First-principles data

formula, system, theory, remark, shortest bond from adsorbate Cl to surface Al [angstrom], "largest Si-Cl bond length change, adsorbed minus free molecule [angstrom]", "largest Si-H bond length change, adsorbed minus free molecule [angstrom]"
SiH2Cl2 adsorbed on amorphous Al2O3 with 7.2 F per nm², "coverage 0.90 per nm², intact", r2SCAN+rVV10, "one small patch, and a learned potential made the glass; the surface is metastable, as it has a lower form", 2.52, 0.093, -0.012